Formula; System; Method; Remark; Result
4 layers of GaSe stacked AbbA CaaC AccA CaaC (anion sites in capitals); sites lettered from the bottom, anions in capitals; r²SCAN+rVV10; not checked against measurements; "valence band maximum relative to the vacuum above (at 0.07 of the way from Γ to K) -5.497 eV; share of the valence band maximum on layer 1 from the bottom 15 %; share of the valence band maximum on layer 2 from the bottom 36 %; share of the valence band maximum on layer 3 from the bottom 35 %; share of the valence band maximum on layer 4 from the bottom 14 %; conduction band minimum relative to the vacuum above (at Γ) -3.775 eV"
added carbon atom in amorphous Ta₅₀C₂₅N₂₅; in one cell, at the highest saddle of the easiest endless path, with nearby atoms N 1.92, Ta 2.10, Ta 2.16, Ta 2.18, Ta 2.33 Å away, without zero-point energy; r²SCAN; "not checked against measurements; a most stable site has a host atom moved to another place, and a lower one may have been missed; exchange with the host's own atoms wasn't searched, and may be easier; for H in metallic glasses such barriers are mostly above the measured ones; a learned potential made the glass"; activation energy of diffusion 3.46 eV